TaMoN (P4/nmm), -1% uniaxial strain along [001]
functional: PBEsol
589 nm reflectivity: 45.64 %
real part of the complex refractive index at 589 nm: 3.584
imaginary part of the refractive index at 589 nm: 2.315
real part of the complex refractive index at 193 nm: 1.474
imaginary part of the refractive index at 193 nm: 2.373

Fe4Co3NiB4 (Amm2)
functional: PBEsol
remark: doubtful: two programs disagree under PBEsol
589 nm reflectivity: 56.35 %
imaginary part of the refractive index at 589 nm: 3.422
imaginary part of the refractive index at 193 nm: 1.940

CsFeO₆I (P312), pressurized to 5 GPa
functional: PBEsol
remark: doubtful: two programs disagree under PBEsol
589 nm reflectivity: 24.42 %
imaginary part of the refractive index at 193 nm: 0.830

TiCoGe (P6̄2m), pressurized to 2.5 GPa
functional: r2SCAN
589 nm reflectivity: 56.69 %
real part of the complex refractive index at 589 nm: 3.486
imaginary part of the refractive index at 589 nm: 3.475
real part of the complex refractive index at 193 nm: 1.865
imaginary part of the refractive index at 193 nm: 2.047

SrCoCdGa₂ (P4/mmm), constrained to the SrCoZnGa₂ lattice
functional: TM
589 nm reflectivity: 52.28 %
real part of the complex refractive index at 589 nm: 4.314
imaginary part of the refractive index at 589 nm: 2.814
real part of the complex refractive index at 193 nm: 1.076
imaginary part of the refractive index at 193 nm: 1.990

W₄SO₇ (R3)
functional: SG4
589 nm reflectivity: 55.54 %
real part of the complex refractive index at 589 nm: 1.880
imaginary part of the refractive index at 589 nm: 2.936
real part of the complex refractive index at 193 nm: 2.128
imaginary part of the refractive index at 193 nm: 1.385

K₂SiBr₆ (I4/m)
functional: HSE06
589 nm reflectivity: 8.730 %
real part of the complex refractive index at 589 nm: 1.839
imaginary part of the refractive index at 589 nm: 0.000
real part of the complex refractive index at 193 nm: 2.396
imaginary part of the refractive index at 193 nm: 0.132

cubic titanium(IV) sulfide
functional: SG4
589 nm reflectivity: 40.87 %
real part of the complex refractive index at 589 nm: 2.253
imaginary part of the refractive index at 589 nm: 2.158
real part of the complex refractive index at 193 nm: 1.156
imaginary part of the refractive index at 193 nm: 1.958
experimental value: TiS2 (P-3m1): refractive index = 3.79 (at 589 nm, only one index listed)

ordered Ba₀.₅Sr₀.₅Co₂P₄ (P4/mmm), +3% (001) biaxial strain
functional: TM
589 nm reflectivity: 44.29 %
real part of the complex refractive index at 589 nm: 3.144
imaginary part of the refractive index at 589 nm: 2.324
real part of the complex refractive index at 193 nm: 2.012
imaginary part of the refractive index at 193 nm: 2.000

Ta₄FeP (P4/mcc), +2.4% biaxial strain in (001), no Poisson relaxation
functional: r2SCAN
589 nm reflectivity: 55.57 %
real part of the complex refractive index at 589 nm: 4.423
imaginary part of the refractive index at 589 nm: 3.227
real part of the complex refractive index at 193 nm: 1.885
imaginary part of the refractive index at 193 nm: 2.566

ordered Hf₀.₅Zr₀.₅NiAuAl (P3m1)
functional: PBEsol
589 nm reflectivity: 46.06 %
real part of the complex refractive index at 589 nm: 3.658
imaginary part of the refractive index at 589 nm: 2.331
real part of the complex refractive index at 193 nm: 1.609
imaginary part of the refractive index at 193 nm: 2.156

W₆NiGa (Pm3̄)
functional: PBEsol
589 nm reflectivity: 59.55 %
real part of the complex refractive index at 589 nm: 3.837
real part of the complex refractive index at 193 nm: 2.078

Fe4AlSi3 (P4/mmm), -1.6% biaxial strain in the (100) plane
functional: PBEsol
589 nm reflectivity: 53.04 %
real part of the complex refractive index at 589 nm: 3.321
imaginary part of the refractive index at 589 nm: 3.101
real part of the complex refractive index at 193 nm: 3.133
imaginary part of the refractive index at 193 nm: 1.843

Cr₄Mo₃ (C2/m), +2.25% biaxial strain in (001), no Poisson relaxation
functional: PBEsol
589 nm reflectivity: 62.19 %
real part of the complex refractive index at 589 nm: 3.696
imaginary part of the refractive index at 589 nm: 4.129
real part of the complex refractive index at 193 nm: 0.760
imaginary part of the refractive index at 193 nm: 2.512

Ir2CoNiAl4 (P4/mmm)
functional: r2SCAN
589 nm reflectivity: 44.51 %
real part of the complex refractive index at 589 nm: 2.706
imaginary part of the refractive index at 589 nm: 2.402
real part of the complex refractive index at 193 nm: 2.686
imaginary part of the refractive index at 193 nm: 1.835

Al₄GaN₄As (I4̄m2), under uniaxial strain of +1.5% in the [001] direction
functional: r2SCAN
remark: doubtful
589 nm reflectivity: 6.416 %
real part of the complex refractive index at 589 nm: 1.637
imaginary part of the refractive index at 589 nm: 0.209

ordered SnS₀.₄Se₀.₂Te₀.₄ (I4mm), constrained to the Ge₅S₂SeTe₂ lattice
functional: PBEsol
589 nm reflectivity: 69.43 %
real part of the complex refractive index at 589 nm: 3.907
imaginary part of the refractive index at 589 nm: 5.201
real part of the complex refractive index at 193 nm: 1.224
imaginary part of the refractive index at 193 nm: 2.241

Fe₂Pt (C2/m)
functional: PBEsol
remark: doubtful: the cells may differ in a second way, such as a distortion that only some of them made, so their differences needn't come from the stated change
589 nm reflectivity: 59.64 %
real part of the complex refractive index at 589 nm: 2.819
imaginary part of the refractive index at 589 nm: 3.654
real part of the complex refractive index at 193 nm: 1.252
imaginary part of the refractive index at 193 nm: 1.660

Mg4IrPtAl2 (P-6m2)
functional: LAK
589 nm reflectivity: 46.07 %
real part of the complex refractive index at 589 nm: 3.128
imaginary part of the refractive index at 589 nm: 2.482
real part of the complex refractive index at 193 nm: 1.305
imaginary part of the refractive index at 193 nm: 1.770

ordered Ge₀.₅Sn₀.₅STe (P3̄m1), constrained to the HfSnS₂Te₂ lattice
functional: rev-vdW-DF2
589 nm reflectivity: 47.00 %
real part of the complex refractive index at 589 nm: 2.647
imaginary part of the refractive index at 589 nm: 2.584
real part of the complex refractive index at 193 nm: 1.277
imaginary part of the refractive index at 193 nm: 1.796

Hf2ZrTi3Ge2Si (Amm2)
functional: PBEsol
589 nm reflectivity: 46.79 %
real part of the complex refractive index at 589 nm: 2.601
imaginary part of the refractive index at 589 nm: 2.566
real part of the complex refractive index at 193 nm: 2.261
imaginary part of the refractive index at 193 nm: 2.131

Zr₂Al₃ (Fdd2), -3% (001) biaxial strain
functional: PBEsol
589 nm reflectivity: 52.70 %
real part of the complex refractive index at 589 nm: 3.675
imaginary part of the refractive index at 589 nm: 3.037
real part of the complex refractive index at 193 nm: 1.537
imaginary part of the refractive index at 193 nm: 2.824

Hf₃S₂SeTe₃ (R3)
functional: r2SCAN
589 nm reflectivity: 47.06 %
real part of the complex refractive index at 589 nm: 2.230
imaginary part of the refractive index at 589 nm: 2.533
real part of the complex refractive index at 193 nm: 1.752
imaginary part of the refractive index at 193 nm: 1.989

Zr₄RuCo (I422)
functional: PBEsol
589 nm reflectivity: 59.67 %
real part of the complex refractive index at 589 nm: 3.560
real part of the complex refractive index at 193 nm: 1.038
imaginary part of the refractive index at 193 nm: 2.352

Ni2AuSn (Amm2)
functional: PBEsol
589 nm reflectivity: 49.04 %
real part of the complex refractive index at 589 nm: 2.512
imaginary part of the refractive index at 589 nm: 2.717
real part of the complex refractive index at 193 nm: 1.563
imaginary part of the refractive index at 193 nm: 2.094

Zn₂CuGaSe₄ (Pmm2)
functional: PBEsol
589 nm reflectivity: 31.81 %
real part of the complex refractive index at 589 nm: 3.221
imaginary part of the refractive index at 589 nm: 1.038
real part of the complex refractive index at 193 nm: 1.814
imaginary part of the refractive index at 193 nm: 2.346

germanium diarsenide (Pa3̄)
functional: PBEsol
589 nm reflectivity: 56.84 %
real part of the complex refractive index at 589 nm: 3.489
imaginary part of the refractive index at 589 nm: 3.491
real part of the complex refractive index at 193 nm: 0.872
imaginary part of the refractive index at 193 nm: 2.720

ZrRuSi (P6̄2m), [11̄00]–[0001] shear strain: +3.6%
functional: MS-B86bl
589 nm reflectivity: 54.91 %
real part of the complex refractive index at 589 nm: 4.325
imaginary part of the refractive index at 589 nm: 3.165
real part of the complex refractive index at 193 nm: 1.893
imaginary part of the refractive index at 193 nm: 1.788

IrRh₆In (P4/mmm), under uniaxial strain of +3% in the [001] direction
functional: OFR2
589 nm reflectivity: 76.14 %
real part of the complex refractive index at 589 nm: 2.445
imaginary part of the refractive index at 589 nm: 5.396
real part of the complex refractive index at 193 nm: 0.944
imaginary part of the refractive index at 193 nm: 1.787

Y₂Pt₃Pd₃ (Pmmm), constrained to the Sc₂Pt₃Pd₃ lattice
functional: r2SCAN
589 nm reflectivity: 46.20 %
real part of the complex refractive index at 589 nm: 4.340
imaginary part of the refractive index at 589 nm: 1.937
real part of the complex refractive index at 193 nm: 1.277
imaginary part of the refractive index at 193 nm: 2.319

Ti₂NbMoS₈ (Pmm2)
functional: r2SCAN+rVV10
589 nm reflectivity: 31.05 %
real part of the complex refractive index at 589 nm: 3.363
real part of the complex refractive index at 193 nm: 1.495
imaginary part of the refractive index at 193 nm: 2.200

ordered Hf₀.₇₅Ti₀.₂₅Se₂ (R3̄m)
functional: LDA
589 nm reflectivity: 38.73 %
real part of the complex refractive index at 589 nm: 2.465
imaginary part of the refractive index at 589 nm: 2.022
real part of the complex refractive index at 193 nm: 1.883
imaginary part of the refractive index at 193 nm: 1.904